Calculated properties

Compound, Space group, System, Theory, Remark, Result, measured
trigonal potassium fluorogermanate, -, ε_biax = +1.2% in the (0001) plane, PBEsol, -, lowest zone-centre optic mode frequency (negative when imaginary) 63.97 cm-1; average high-frequency dielectric constant 2.088; n∞ (orientational average) 1.445; birefringence n∥ − n⊥ relative to the optic axis -0.015, "unstrained K2GeF6 (P-3m1): refractive index 1.383 (single crystal, at 589 nm, in the basal plane)"
MnLaSiN, "P4/nmm, No. 129", -3.6% axial strain along [001] at fixed cross-section, HSE06, -, net magnetization 0.66 μB per atom, -
TaHf, "Pm-3m, No. 221", ε_biax = -2.25% in the (001) plane, r2SCAN-L, doubtful, E_strained − E_unstrained -2.070 meV per atom, -
MgCoGa, P4/nmm, -, PBEsol, -, theoretical density 5.471 g/cm³; avg. NN distance rNN 2.474 Å; length of lattice vector a 3.922 Å; length of lattice vector c 6.036 Å; Ga-site bond length averaged over the 4 nearest neighbours 2.354 Å, -